Y$_{3}$MgN$_{2}$ (P6$_{3}$/mmc) / r²SCAN / E$_{f}$ -1.28 eV/atom
Cd$_{3}$TeS$_{2}$ (Fdd2) / HSE / E$_{f}$ -0.69 eV/atom
kesterite-type Cu$_{2}$CdSnS$_{4}$ / r2SCAN+rVV10 / E$_{f}$ -0.52 eV/atom
DyBiTe (P4/nmm) / r2SCAN+rVV10 / E$_{f}$ -1.20 eV/atom
Ag2TiO3 (C2/c) / r²SCAN / E$_{f}$ -1.73 eV/atom
G-phase Mg$_{6}$Ni$_{16}$Si$_{7}$ / r²SCAN / E$_{f}$ -0.53 eV/atom
ScFeC$_{2}$ (P4/nmm), spin-restricted / r²SCAN / E$_{f}$ -0.20 eV/atom
CaPd4As2 (P42/mnm) / r²SCAN / E$_{f}$ -0.70 eV/atom
Sn$_{5}$O$_{6}$ (P2$_{1}$/c) / r2SCAN+rVV10 / E$_{f}$ -1.56 eV/atom
SnTe$_{5}$ (P2/m) / r2SCAN+rVV10 / E$_{f}$ -0.06 eV/atom
Ga$_{4}$GeSb$_{2}$Se (I$\bar{4}$2m) / r2SCAN+rVV10 / E$_{f}$ -0.25 eV/atom
TmRuZn (Pnma) / r²SCAN / E$_{f}$ -0.38 eV/atom
thiospinel CoRh2S4 (Fd-3m) / r²SCAN / E$_{f}$ -0.61 eV/atom
Pd12Au3Sb (P4/mmm) / r²SCAN / E$_{f}$ -0.15 eV/atom
β-MgPd$_{3}$ (Pm$\bar{3}$m) / r²SCAN / E$_{f}$ -0.46 eV/atom
Li$_{4}$TiS$_{4}$ (I$\bar{4}$2m) / r2SCAN+rVV10 / E$_{f}$ -1.49 eV/atom